DFT results

transition-state theory on RPBE//r²SCAN+rVV10 gives the etch step (*CH2)(*O)2SiF + H2O(g) → (*O)2SiF(OH) + *CH3 (H2O breaking the Si-C back bond; CH2 in place of one of the site's O neighbours) on hydroxylated α-cristobalite SiO2(101) surface with a single-silanol density of 4.9 OH/nm² (1.63 nm² cell) (remark: r2SCAN+rVV10 missed its lab check on barriers) a log10 of the rate of crossing the barrier in s⁻¹ (from the gas at 1 Torr, per free site, 25 °C) of -40.3, a log10 of the rate of crossing the barrier in s⁻¹ (from the gas at 1 Torr, per free site, 250 °C) of -22.2, a log10 of the rate of crossing the barrier in s⁻¹ (from the gas at 1 Torr, per free site, 600 °C) of -12.5, a log10 of the rate constant of crossing the barrier in s⁻¹ (from the adsorbed state, 25 °C) of -33.3 and a log10 of the rate constant of crossing the barrier in s⁻¹ (from the adsorbed state, 250 °C) of -13.8.
transition-state theory on ωB97M-V//r²SCAN+rVV10 gives the reaction Si3H8(g) + H* → SiH3* + Si2H6(g) (exchange with a surface group; the molecule's Si atom gives one of its own H atoms to the leaving group, and takes the surface's) at a surface Si atom on H-passivated Si(001)-(2×1) (2.36 nm² cell) (remark: not checked against measurements) a log10 of the rate of crossing the barrier in s⁻¹ (from the gas at 1 Torr, per free site, 400 °C) of -9.1, a log10 of the rate of crossing the barrier in s⁻¹ (from the gas at 1 Torr, per free site, 600 °C) of -6.7, a log10 of the rate of crossing the barrier in s⁻¹ (from the gas at 1 Torr, per free site, 800 °C) of -5.2, a log10 of the rate of crossing the barrier in s⁻¹ (from the gas at 1 Torr, per free site, 1000 °C) of -4.1, a log10 of the rate constant of crossing the barrier in s⁻¹ (from the adsorbed state, 400 °C) of -1.3 and a log10 of the rate constant of crossing the barrier in s⁻¹ (from the adsorbed state, 600 °C) of 1.9.